DFT results

Compound	Space group	Case	Functional	Remark	Result
pristine W(110)	-	surface W atom (bonded to H and 10 W, and to Ta of the adsorbate; 0.1 Å above the adsorbate-free surface's top heavy atom) beside intact adsorbed Ta(NMe2)5, coverage 0.88 per nm²	r2SCAN+rVV10	partly dissociated, with a bond stretched by over 18%; at best metastable, as a reacted form is lower	internuclear distance of the tungsten-hydrogen bond 2.07 angstrom; smallest bond length d(W–W) 2.70 angstrom; longest W–W bond length 3.19 angstrom; substrate–adsorbate bond distance d(W–Ta) 3.51 angstrom
initially bare Cu(111), then modified (added H: 27.3 per nm²)	-	recoil ejection of Cu from the surface, kick along the outward normal to the Cu atom, which has 9 Cu-Cu and 4 Cu-H bonds to the surface and lies 0.98 Å below the highest atom, 0.66 nm² cell at 0 K	r2SCAN meta-GGA	-	average Cu–Cu bond distance to the substrate before the kick 2.65 angstrom; mean Cu-H bond length between it and the substrate before the kick 1.77 angstrom; Bader charge on the kicked Cu atom before the kick 0.32 e; average QTAIM charge of the Cu atoms directly bonded to it before the impulse 0.24 e; average QTAIM charge of the H atoms directly bonded to it before the impulse -0.25 e
GaInZnO4	R3m, no. 160	Sr_In, ordered model, charge -1	r2SCAN meta-GGA	-	Sr-O bond length (6 nearest O atoms) 2.43 angstrom; Sr–O stretching force constant for the 6 nearest O neighbors 3.5 eV/Å²
wurtzite-phase Ga0.67Sc0.33N (0001) layer between two grounded Re (0001) contacts	-	8 cation planes thick, ordered alloy with zigzag chains of the rarer cation, hcp Re strained to fit the film, single domain, at the interface that the polarization points away from	r2SCAN+rVV10	not checked against measurements; an interface reacted	d_int (last cation plane of the film to first plane of the electrode) 2.42 angstrom; buckling of the first electrode layer 0.21 angstrom; Bader charge summed over the near half of the electrode, per interface area 5.16 e/nm²; average Bader charge of the film's outermost N atoms -1.46 e; height of the film's outermost N atom relative to its last cation plane 1.24 angstrom
hydroxylated α-Al2O3(0001) surface with 15.3 bridging OH groups per nm²	-	C atom (in C4H13AlN; bonded to 2 H, N and C) of the adsorbed product of the step O-H* + AlH3(NEtMe2) → O-AlH2(NEtMe2)* + H2, coverage 0.73 per nm²	r2SCAN ΔSCF on r2SCAN+rVV10 geometries	its lab check passed, but had no case like this; the product may have lower forms	C 1s binding energy (referenced to the vacuum level of the adsorbate-free surface, calibrated to one measured line) 290.23 eV
ZrO2(-111) (monoclinic, hydroxylated, bridging OH at 4.5 nm⁻²)	-	surface Zr atom (bonded to 6 O, and to O of the adsorbate; 1.3 Å below the adsorbate-free surface's top heavy atom) beside intact adsorbed SiMe3(OEt), coverage 0.75 per nm²	r2SCAN ΔSCF on r2SCAN+rVV10 geometries	its lab check passed, but had no case like this; a bond of the surface opens; less sure for a transition metal in a compound	zirconium 3d5/2 core-electron binding energy shift (ΔCEBE) from the same level in the substrate 0.42 eV; initial-state Zr 3d5/2 chemical shift referenced to the substrate signal 0.38 eV; Zr 3d5/2 XPS shift due to final-state effects, measured from the substrate's own peak 0.04 eV
amorphous In-Ga oxide (In:Ga = 1:5)	-	O atom (of a hydroxyl; neighbours Ga at 1.96 Å (which has 5 O), In at 2.13 Å (6 O); H at 0.989 Å; 0.99 Å from the defect) at interstitial H (charge +1; as a hydroxyl; nearest metals Ga at 2.5 Å, Ga at 2.6 Å, In at 2.7 Å, Ga at 3.2 Å and Ga at 3.4 Å), 1 eV broadening, energy scale calibrated to ZnO's measured peak	LAK with a full core hole on r2SCAN geometries	not checked against measurements; a learned potential made the glass; includes a lasting rearrangement of the glass	X-ray absorption cross-section σ at O K-edge peak 1 of 2 0.85 Mb; O K-edge XAS intensity at the top of peak 2 of 2 (as a cross section) 1.10 Mb
wet-etch reaction in which aqueous OH⁻ breaks the Si-Si bond of silicon modeled as a SiF3-Si(OH)3 cluster	-	3 further explicit waters, etchant at 1 mol/L, associative path	LC-ωPBE-D3(BJ)/SMD//B3LYP-D4	this method missed its lab check	ΔG(separated reactants → reactant complex) at 25 °C -27.3 kJ/mol; ΔG(separated reactants → TS1) for Si-O formation with 2 H transfers at 25 °C -13.5 kJ/mol; G(adduct intermediate) − G(separated reactants) at 25 °C -73.6 kJ/mol; Gibbs free energy of TS2 (Si–Si cleavage and H transfer) relative to the separated reactants at 25 °C 37.0 kJ/mol; Gibbs free energy of the product complex relative to the separated reactants at 25 °C -195.6 kJ/mol
aqueous cleavage of the Si-O bond of Si(OH)3-OGe(OH)3 (a cluster model of SiGe's oxide) by HO2⁻ (keeping its O-O bond)	-	3 further explicit waters, etchant at 1 mol/L, associative path	ωB97M-V/SMD//B3LYP-D4	this method missed its lab check	ΔG(separated reactants → reactant complex) at 25 °C -18.4 kJ/mol; G_rel of the 1st TS (forming Si–O bond, 25 °C, zero at separated reactants) 14.2 kJ/mol; G(adduct intermediate) − G(separated reactants) at 25 °C -0.2 kJ/mol; G(TS2) − G(separated reactants) for the Si–O bond-breaking step at 25 °C 36.4 kJ/mol; Gibbs free energy of the product complex relative to the separated reactants at 25 °C -5.2 kJ/mol
the reaction Cu(hfac)(cod)* → Cu(cod)* + hfac* on Al/Cu-terminated θ-CuAl2(101)	-	cod: 1,5-cyclooctadiene, hfac: hexafluoroacetylacetonate	harmonic transition-state theory on r2SCAN+rVV10//rev-vdW-DF2	the same calculation in rev-vdW-DF2 missed its lab check on barriers; the surface itself rearranges; it probably has a faster way to split	common logarithm of the rate constant of the back reaction in s⁻¹ per site, at 300 °C and unit coverages 4.7
oxygen vacancy near the a-SiO2/a-InGaZnO4 interface (model 2)	-	1.2 Å into the amorphous InGaZnO4 from interface 1	HISS	one site in one model; shallow levels aren't counted; the defect moves or rebonds away from this site; a lower structure may be missing	charge state stable throughout the band gap of amorphous InGaZnO4 2 e
YF3(010) with an extra YF3 formula unit	-	reaction Y* + 3 F* + Hacac(g) → YF2(acac)(g) + HF(g) at the added Y atom (originally bonded to 6 F), 1.66 nm² cell	HSE06-D3(BJ)//r2SCAN+rVV10	r2SCAN+rVV10 missed its lab check on which materials etch	net reaction energy per atom removed 2.47 eV
MoF6 adsorbed on bare AlN(10-10)	-	coverage 1.08 per nm², intact	r2SCAN+rVV10	the program warned about an electronic state; the gap nearly closes, so it's sensitive to the cell and method; at best metastable, as a reacted form is lower in r2SCAN+rVV10	minimum F-Al distance between adsorbate F and surface Al 1.78 angstrom; largest Δr(Mo–F) upon adsorption 0.250 angstrom
RuAl(110) with 4.0 F per nm² on its terrace	-	etch step *RuF + *F → RuF2(g) (the Ru is an adatom, and takes F from the terrace), 1.00 nm² cell	RPBE//r2SCAN+rVV10	not checked against measurements; its electronic state is in doubt; r2SCAN+rVV10's magnetism here may be an artefact	activation energy 1.07 eV; backward barrier from the adsorbed product state 0.04 eV
Ca-Sn co-doped wurtzite GaN with 16.7% Ca and 16.7% Sn on the cation sites	-	stress-free, one quasi-random Ga32Ca8Sn8N48 cell, uniform polarization reversal through the layered hexagonal structure	r2SCAN meta-GGA	not checked against measurements	ΔEsw (switching barrier) 325.8 meV per formula unit; energy of the switched state relative to the initial state, with the dopant sites unchanged -1.9 meV per formula unit; Psp (half the switching charge along c) 119.1 μC cm⁻²
amorphous indium gallium zinc oxide with an atomic ratio of In:Ga:Zn = 2:3:1	-	O atom (bonded to 3 Ga at 1.84 to 1.90 Å), defect-free, quenched sample 7	HSE06 on r2SCAN geometries	such values missed their lab check; a learned potential made the glass	¹⁷O quadrupole coupling constant (C_Q) 6.21 MHz
AlAs (space group F-43m) doped with Cd to 1.4×10²¹ cm⁻³ (6.25% substitution of Al)	-	periodic array of neutral dopants, at the undoped r2SCAN lattice, no spin-orbit coupling	HSE06 on r2SCAN geometries	not checked against measurements	Bloch character of the unfolded band at the Fermi energy 64 %; site-projected band weight on Cd (Fermi surface) 7.3 %; site-projected band weight at the Fermi surface (replaced atom, before doping) 1.1 %
β-Ga2O3	-	Mo_Ga, charge +2, spin 1/2, on the Ga site with 6 O at a mean 2.00 Å, about Cs symmetry, nucleus: Mo with 6 O at 1.90 to 2.09 Å, part of the defect and with the most spin	r2SCAN on HSE06 geometries	transition-metal guests' couplings missed their lab check; the orbital term is left out, and may be large	⁹⁵Mo Fermi contact coupling 67.3 MHz; molybdenum-95 axial hyperfine coupling b (A∥ = a + 2b) 31.9 MHz
Pt at an Ru site in a-Ru50Zr50	-	mean over sites	PBEsol on r2SCAN geometries	not checked against measurements; a learned potential made the glass	E_sub with μ_Pt and μ_Ru set to the bulk elements -1.37 eV
Pt	Fm-3m, no. 225	close-packed B-type step (triangular microfacet) on the (111) surface, unreconstructed, one layer high, from the vicinal (553) surface with terraces 10.4 Å wide, for the Pt atom with 7 neighbours within 3.32 Å	DFT (PBEsol)	-	displacement u⊥ from the bulk lattice site (normal to the vicinal plane, positive outwards) -0.18 angstrom; average relative bond-length change Δd/d_bulk -2.4 %; centre of gravity of the occupied d states referenced to the Fermi energy -2.64 eV
R3m phase of InGaZnO4 with fluorine impurities occupying 1% of the oxygen lattice sites (4.9×10²⁰ per cm³)	-	crystal with Ga and Zn in separate layers, periodic array of neutral dopants, site beside 1 Ga and 3 Zn, at the undoped r2SCAN lattice, site symmetry 3m	r2SCAN meta-GGA	not checked against measurements; another form is close in energy, and other methods may prefer it	mean NN distance dNN of F 2.188 angstrom; smallest interatomic separation between F and its nearest neighbors (NN) 2.121 angstrom; length of the longest bond between fluorine and its nearest neighbours 2.387 angstrom; F displacement from the substitutional site 0.21 angstrom; mean undoped-host bond length at the substitution site 1.988 angstrom; average relative lattice constant change expected on relaxing the supercell 0.112 %
added sulfur atom in amorphous TiSi	-	in one cell, at the most stable site, with nearby atoms Ti 2.36, Ti 2.39, Ti 2.41, Ti 2.43, Ti 2.50 Å away, without zero-point energy	PBEsol on rescaled r2SCAN geometries	not checked against measurements; a site's energy may be too low, if the glass itself settled; a most stable site has a host atom moved to another place, and a lower one may have been missed; a learned potential made the glass	solution energy Es per dissolved atom at the energetically preferred site, from S2 gas (spin S = 1) -2.61 eV
Li-Sc co-doped wurtzite ZnO with 4.17% Li and 4.17% Sc on the cation sites	-	stress-free, one quasi-random Zn44Li2Sc2O48 cell, uniform polarization reversal through the layered hexagonal structure	r2SCAN+rVV10	this method missed its lab check; real films switch at far lower fields	intrinsic Ec from the steepest slope of the path (forward) 13.2 MV/cm; intrinsic coercive field from the maximum slope of the switching path, backward 13.0 MV/cm
amorphous indium gallium zinc oxide with an atomic ratio of In:Ga:Zn = 1:3:6	-	Zn atom (bonded to 4 O; to 5 O without the defect; 2.54 Å from the defect) at an O vacancy (charge 0; the missing O was bonded to 1 Ga and 3 Zn; nearest metals Ga at 1.4 Å, Zn at 1.7 Å, Zn at 1.8 Å, Zn at 2.5 Å and Zn at 3.5 Å)	HSE06 on r2SCAN geometries	such values missed their lab check; a learned potential made the glass	⁶⁷Zn quadrupolar coupling constant C_Q 14.2 MHz
amorphous indium gallium zinc oxide with an atomic ratio of In:Ga:Zn = 1:1:2	-	O atom (bonded to 1 In and 2 Zn; to 2 In and 1 Zn without the defect; 3.78 Å from the defect) at interstitial H (charge +1; as a hydroxyl; nearest metals Zn at 2.4 Å, Zn at 2.4 Å, Zn at 2.5 Å, In at 2.7 Å and Zn at 2.8 Å)	LAK on r2SCAN geometries	such values missed their lab check; a learned potential made the glass; includes a lasting rearrangement of the glass	¹⁷O quadrupole coupling constant (C_Q) 4.02 MHz
clean rutile SnO2(110) surface	-	ligand transfer O* + COF2 → O-COF* + F*, which hands F to a top Sn atom (originally bonded to 5 O), 1.29 nm² cell	r2SCAN+rVV10	not checked against measurements; a barrierless path may exist; a higher saddle may lie on the way; sensitive to the slab's thickness; the saddle covers only a later part of the step	Ea from the adsorbed state 0.79 eV; energy of the transition state relative to the isolated reactants -0.95 eV
3-layer stack of α-In2Se3-type Ga2Se3 (fourfold side down) in AbBcA BaAcB AbBcA stacking	-	sites lettered from the bottom, anions in capitals	rev-vdW-DF2	not checked against measurements; rough, as the gap is nearly or fully closed; sensitive to the choice of valence shells	interplanar spacing across the van der Waals gap between layers 1 and 2 from the bottom 3.160 angstrom; interplanar spacing across the van der Waals gap between layers 2 and 3 from the bottom 3.163 angstrom
reaction NiCp2* + H* → Ni(Cp)* + CpH* on Ni(111)	-	-	RPBE//rev-vdW-DF2	the path may rise further; only an estimate, as no saddle converged	ΔE‡ from the separately adsorbed reactants 0.90 eV
zinc-blende SiGe	F-43m	Fe on Si's site, an ordered alloy, charge 0, spin 2, about C3v symmetry, nucleus: Ge with 3 Si at 2.38 to 2.41 Å and 1 Fe at 2.43 Å, 2.43 Å from the atom with the most spin, mean of 3 alike	PBEsol on HSE06 geometries	not a gapped ground state in this method	net unpaired spin inside the atomic Voronoi polyhedron 0.093 electrons
InAs	F-43m, no. 216	under a constant hydrostatic pressure of 4 GPa, in tension along [100], other stresses relaxed, stress and strain counted from the hydrostatic state	r2SCAN meta-GGA	past the first instability in r2SCAN	true stress at 22.5% tensile strain 14.9 GPa; true stress at 25% tensile strain 16.1 GPa; true stress at 27.5% tensile strain 16.8 GPa; true stress at 30% tensile strain 17.2 GPa; true stress at 32.5% tensile strain 17.0 GPa; true stress at 35% tensile strain 15.8 GPa
amorphous In-Zn oxide (In:Zn = 1:3)	-	Zn atom (bonded to 4 O at 1.96 to 2.01 Å), defect-free, quenched sample 7	r2SCAN meta-GGA	such values missed their lab check; a learned potential made the glass; the sign means little, as η is near 1	⁶⁷Zn quadrupolar coupling constant C_Q -17.3 MHz; asymmetry parameter η of the electric field gradient tensor 0.96
amorphous indium gallium zinc oxide with an atomic ratio of In:Ga:Zn = 5:1:3	-	O atom (bonded to 1 Ga and 3 Zn; 3.07 Å from the defect) at an O vacancy holding one H (charge -1; as H on metal; the missing O was bonded to 1 In, 1 Ga and 1 Zn; nearest metals Zn at 1.5 Å, In at 2.1 Å, Ga at 2.5 Å, Zn at 3.3 Å and Zn at 3.4 Å)	r2SCAN meta-GGA	not checked against measurements; a learned potential made the glass; it may ionize in a larger cell; metals trap two of the electrons, and in HSE06 such forms are almost never as stable as charge +1; without the cell's charged background, about 0.2 eV higher per unit of positive charge; with the core hole its sign may differ	O 1s binding energy shift without final-state effects, relative to the O average in the defect-free film 0.38 eV; O 1s binding energy shift without final-state effects, relative to the same atom in the absence of the defect 0.04 eV